Calculated properties

WCa$_{2}$TeO$_{8}$ (I$\bar{4}$, tetragonal) (-3% biaxial strain in the (100) plane) was studied in HSE06@PBE, where its calculated band gap equals 4.66 eV.

Within PBEsol, ZnCd$_{5}$S$_{6}$ (C2/m, monoclinic) is found to have a calculated band gap of 0.44 eV.

Within HSE06+D3(BJ), ScInN2 (R-3m) (+3% uniaxial strain along [1-100]) is found to have a calculated band gap of 2.86 eV.

Within rev-vdW-DF2, Al$_{3}$B$_{5}$N$_{8}$ (Pmm2, orthorhombic) (at 1.5 GPa) is found to have a calculated band gap of 2.77 eV.

Within PBEsol, W$_{2}$HfGeO$_{8}$ (P4/mmm, tetragonal) is found to have a calculated band gap of 0.00 eV.

Within vdW-DF-cx, ScB2N3 (Fmm2) is found to have a calculated band gap of 0.41 eV.

Ti$_{2}$ZrSr$_{3}$O$_{9}$ (P$\bar{3}$m1, trigonal) was studied in mBJ, where its calculated band gap equals 3.24 eV.

Within HSEsol, Al$_{3}$Sb$_{2}$As (P3m1, trigonal) is found to have a calculated band gap of 1.10 eV.

ZrGe$_{2}$SiO$_{8}$ (P3m1, trigonal) was studied in HSE06, where its calculated band gap equals 5.12 eV.

Cu3Au-type Ir$_{3}$Ta was studied in rSCAN, where its calculated band gap equals 0.00 eV.

Within B3LYP, Ba$_{5}$P$_{4}$ (Pnma, orthorhombic) (+1.6% uniaxial strain along [001]) is found to have a calculated band gap of 2.26 eV.

PbGeSi$_{14}$ (P$\bar{4}$2m, tetragonal) (-0.8% uniaxial strain along [001]) was studied in TASK, where its calculated band gap equals 0.39 eV.